Computed values

HSE06-D3(BJ)//r²SCAN+rVV10 with a CCSD(T) cluster correction run on chlorine-passivated (2×1) reconstruction of the silicon (001) surface, outside the reaction site, reaction GeH3CH3(g) → GeH2CH3* + H* (dissociative adsorption) at the two atoms of one dimer (bare Si and bare Si), 2.36 nm² supercell (remark: not checked against measurements) finished: energy of adsorption before reaction, with negative values for bound states = -0.80 eV, energy change on going from the separated reactants to the product = -2.69 eV
HSE06-D3(BJ)//r²SCAN+rVV10 with a ωB97M-V cluster correction run on noncrystalline SiO2 surface with 4.1 OH per 100 Å², etch step (*O)2SiF2 + NH3(g) → (*O)SiF2(NH2) + *OH (NH3 breaking the Si-O back bond; once the site has reacted with 1 HF), cleavage of the 1.59 Å bond of the Si initially coordinated by F at 1.57 and 1.58 Å and O at 1.59 and 1.61 Å, cell area 1.45 nm² (remark: not checked against measurements; one patch of a glass that a learned potential made; one site of one small amorphous model; the surface is metastable, as it has a lower form) finished: energy change on adsorption of the intact reactant (negative if bound) = -0.79 eV
HSE06-D3(BJ)//r²SCAN+rVV10 with a ωB97M-V cluster correction run on Ge(110), with one H on each top Ge atom, etch step (*Ge)(*GeH)2GeH + MeOH(g) → (*Ge)(*GeH)2Ge(OCH3) + H2(g) (MeOH replacing H), 1.36 nm² cell (remark: not checked against measurements) finished: energy change on adsorption of the intact reactant (negative if bound) = -0.22 eV, net energy change from isolated reactants to isolated products = -0.08 eV, reaction energy from separated reactants to adsorbed products = -0.13 eV, E_des of the gaseous product = 0.05 eV
HSE06-D3(BJ)//r²SCAN+rVV10 run on clean m-ZrO2(-111), ligand transfer O* + NbCl5 → O-NbCl4* + Cl*, which hands Cl to a top Zr atom (originally bonded to 6 O), 1.33 nm² supercell (remark: not checked against measurements) finished: energy of adsorption before the reaction step (negative if bound) = -3.70 eV, energy change from the separated reactants to the product = -4.12 eV
rev-vdW-DF2//r²SCAN+rVV10 run on m-HfO2(-111) surface with mixed hydroxylation, 2.3 bridging and 2.3 terminal OH per nm², reaction O-H* + Hf(OtBu)4 → O-Hf(OtBu)3* + tBuOH (first ligand exchange), 1.31 nm² supercell (remark: not checked against measurements) finished: energy of adsorption before reaction, with negative values for bound states = -2.52 eV, E(separated products) − E(separated reactants) = -1.44 eV, best-site reaction energy including product desorption, from separated reactants to separated products (best of the sites found) = -1.85 eV, reaction energy from separated reactants to adsorbed products, before desorption = -1.95 eV, ΔE_des of the gaseous product = 0.51 eV
rev-vdW-DF2//r²SCAN+rVV10 run on Si0.5Ge0.5(100)-(2×1):H (one H per dimer atom), etch step (*GeH)(*Si)2SiH + H2O(g) → (*GeH)(*Si)SiH(OH) + *SiH (H2O breaking the Si-Si back bond), Si site, nearest neighbors before the step: H 1.49 Å, Si 2.35 Å, Si 2.36 Å, Ge 2.46 Å, bond broken: 2.36 Å, cell area: 1.22 nm² (remark: not checked against measurements; one random arrangement of the alloy) finished: energy change on adsorption of the intact reactant (negative if bound) = -0.22 eV, E_rxn (product minus isolated reactants) = -0.12 eV, ΔEr for the best of the sites examined (separated reactants to product) = -0.16 eV
RPBE//r²SCAN+rVV10 run on beta-Si3N4 (0001) surface, 6.0 NH2/nm² + 6.0 NH/nm², reaction N-H* + SiMe3Cl → N-SiMe2Cl* + CH4 (first ligand exchange), 1.50 nm² supercell (remark: not checked against measurements) finished: energy of adsorption before reaction, with negative values for bound states = 0.16 eV, E(separated products) − E(separated reactants) = -0.38 eV, reaction energy from separated reactants to adsorbed products, before desorption = -0.28 eV, ΔE_des of the gaseous product = -0.10 eV
r²SCAN+rVV10 run on CoCl2 (10-14), ligand transfer Cl* + HCOOH → HCOO* + HCl, which hands HCOO to a top Co atom (originally bonded to 5 Cl), 1.49 nm² supercell (remark: not checked against measurements) finished: energy of adsorption before the reaction step (negative if bound) = -0.92 eV, energy of reaction between the separated reactants and the separated products = 0.33 eV, reaction energy from the separated reactants to the adsorbed products, before desorption = -0.02 eV, energy change on desorption of the gaseous product = 0.34 eV, E_rxn for the most stable form of the surface found, isolated reactants to isolated products = 0.15 eV
RPBE//r²SCAN+rVV10 run on clean GaAs(001) beta2(2x4), reaction H2S(g) → SH* + H* (dissociative adsorption; SH goes to the Ga atom and H to the As atom) at a threefold atom at the trench's edge and the dimer atom that it bears (bare Ga and bare As), 2.55 nm² supercell (remark: not checked against measurements) finished: energy of adsorption before reaction, with negative values for bound states = -0.20 eV, energy change on going from the separated reactants to the product = -0.44 eV
RPBE//r²SCAN+rVV10 run on amorphous Ta2O5 with 4.7 OH per nm², reaction O-H* + TiCl4 → O-TiCl3* + HCl (first ligand exchange), 1.27 nm² cell (remark: not checked against measurements; one patch of a glass that a learned potential made) finished: energy of adsorption before reaction, with negative values for bound states = 0.11 eV, E(separated products) − E(separated reactants) = -0.19 eV, best-site reaction energy including product desorption, from separated reactants to separated products (best of the sites found) = 0.25 eV, reaction energy from separated reactants to adsorbed products, before desorption = -0.25 eV, ΔE_des of the gaseous product = 0.06 eV
r²SCAN+rVV10 run on H-covered 4H-SiC(0001) with one adatom bound to each topmost Si, etch step (*C)3SiH + HF(g) → (*C)2SiHF + *CH (HF breaking the Si-C back bond), cell area 0.98 nm² (remark: not checked against measurements; on the hexagonally stacked one of this polytype's two terraces) finished: energy change on adsorption of the intact reactant (negative if bound) = -0.10 eV, E_rxn (product minus isolated reactants) = 0.49 eV
RPBE//r²SCAN+rVV10 run on hydrogen-passivated (2×1) reconstruction of the germanium (001) surface, outside the reaction site, reaction Si2H6(g) → SiH3* + SiH3* (dissociative adsorption; SiH3 goes to the Ge atom and SiH3 to the Sn atom) at the two atoms of one dimer (bare Ge and bare Sn), 2.56 nm² supercell (remark: not checked against measurements) finished: energy of adsorption before reaction, with negative values for bound states = 0.21 eV, energy change on going from the separated reactants to the product = -0.92 eV